First-principles data

- interstitial N at the coincidence interface of Pnma NiSi(010) with Ta-terminated WC-type TaN(0001), one solute atom per 1.42 nm², matched at 5:19 surface cells, rotated by 7.4°, TaN strained by 3.5% and -3%: RPBE (remark: not checked against measurements; an idealized interface, with no sites tried inside the TaN) E_seg,min (bulk interstitial reference in NiSi, negative = bound) -2.93 eV